Calculated properties

formula & symmetry & system & measured & method & remark & result \\
\hline
InAlN$_{2}$ & R3m & biaxial ε$_{∥}$ = +0.8%, (0001) plane & - & PBEsol & - & harmonic average of the effective mass of holes over crystal directions 0.327 m0; strain energy per atom 1.700 meV per atom; mean in-plane stress (negative in compression) 2.630 GPa \\
dolomite CaMgC$_{2}$O$_{6}$ & - & under an applied pressure of 3 GPa & - & SCAN & doubtful & harmonic average of the effective mass of holes over crystal directions 4.116 m0 \\
BN & F-43m & -3% biaxial strain in the (110) plane & - & WC & - & harmonic average of the effective mass of holes over crystal directions 0.527 m0; strain energy per atom 36.55 meV per atom; mean in-plane stress (negative in compression) -34.54 GPa \\
HfPtSi & F$\bar{4}$3m & - & - & LDA & - & harmonic average of the effective mass of holes over crystal directions 0.448 m0; G$_{H}$ 72.77 GPa; Hill-averaged Young's modulus 192.9 GPa; stiffness matrix element C11 256.6 GPa; stiffness matrix element C12 148.5 GPa \\
HgZn$_{2}$S$_{3}$ & I$\bar{4}$m2 & - & - & revPBE & - & harmonic average of the effective mass of holes over crystal directions 0.299 m0 \\
rock-salt CaS & Fm-3m & at 3 GPa & - & LDA & - & harmonic average of the effective mass of holes over crystal directions 0.433 m0 \\
Li2O & Fm-3m & at 5 GPa & - & PBE & - & harmonic average of the effective mass of holes over crystal directions 1.332 m0 \\
zinc-blende InP & F-43m & +1.2% uniaxial strain along [110] & unstrained InP (F-43m): hole mass 0.6 m_e (300 K) & TPSS & - & harmonic average of the effective mass of holes over crystal directions 0.114 m0 \\
HfSiC$_{2}$ & R3m & uniaxial [0001] strain of +1% & - & optB88-vdW & doubtful & harmonic average of the effective mass of holes over crystal directions 1.240 m0 \\
Nb$_{4}$Fe$_{4}$Sb$_{3}$As & P$\bar{4}$3m & - & - & PBEsol & - & harmonic average of the effective mass of holes over crystal directions 1.144 m0; G$_{H}$ 90.34 GPa; Hill-averaged Young's modulus 233.7 GPa; Γ-point frequency of the computational cell's topmost phonon branch 339.8 cm^-1; mixing enthalpy with respect to F$\bar{4}$3m NbFeSb and F$\bar{4}$3m NbFeAs 24.06 meV per atom; isotropic Poisson ratio (VRH) 0.293 \\
GaAl2P2As & I-4m2 & - & - & PBE & - & harmonic average of the effective mass of holes over crystal directions 0.253 m0; G$_{H}$ 44.87 GPa; Hill-averaged Young's modulus 112.5 GPa; stiffness matrix element C11 144.5 GPa; stiffness matrix element C12 28.72 GPa \\
ScAlN$_{2}$ & R3m & - & - & rSCAN & doubtful & harmonic average of the effective mass of holes over crystal directions 4.185 m0 \\